Task: estimate the DFT-HSE06 result for Sc₂GaN₃ (I4/mmm, #139) (9 GPa).
Answer: change in volume -3.775 %

Q: What does DFT-PBEsol give for NiPt3Au4 (R-3m)?
A: The formation energy is 0.06 eV per atom.

Q: What does DFT-HSE06 give for Ca2AgY (P4mm) (remark: doubtful: it includes the strain energy of another functional's geometry)?
A: The formation energy is -0.11 eV per atom.

Task: estimate the DFT-r2SCAN result for CsZnP (P6̄m2, #187).
Answer: mean lattice thermal conductivity at 300 K 4.350 W/(m K), lattice thermal conductivity across the c axis at 300 K 5.401 W/(m K), lattice thermal conductivity along the c axis at 300 K 2.248 W/(m K) and mean lattice thermal conductivity at 300 K with a single isotope of each element 4.495 W/(m K)

Q: What does MEAM (force field) give for L12 CrNi₃ (uniaxial [001] strain of +2%, laterally clamped) (remark: without LO-TO splitting)?
A: The highest zone-center phonon is 266 cm⁻¹.

Task: estimate the SOGGA result for TaRuIrCo (Pmmm, #47).
Answer: volume 13.5 Å³ per atom

Task: estimate the DFT-r2SCAN result for ZnO (F-43m) (+2.25% shear strain between [001] and [110]).
Answer: energy relative to the unstrained cell 1.345 meV/atom and shear stress 1.492 GPa

Task: estimate the r2SCAN+D3(BJ) result for YScCu₂Si₂ (Imm2, #44).
Answer: volume 17.0 Å³ per atom

Task: estimate the AM05 result for Fe6ZnGe (P4/mmm).
Answer: magnetic moment 1.76 μB per atom

Task: estimate the vdW-DF-cx result for LaCo₂In₂B (P4/mmm, #123).
Answer: density of states within about 0.2 eV of the Fermi level 0.612 states/eV per atom, spin polarisation near the Fermi level 18.89 % and largest spin moment on one atom 0.687 μB

Task: estimate the HISS result for K₂NaLiZn₂Te₄ (C222, #21).
Answer: calculated smallest direct gap 2.496 eV

Task: estimate the PET-OMat-S (machine-learned potential) result for AgTi₄SnC₂ (P6̄m2, #187).
Answer: bulk modulus 126 GPa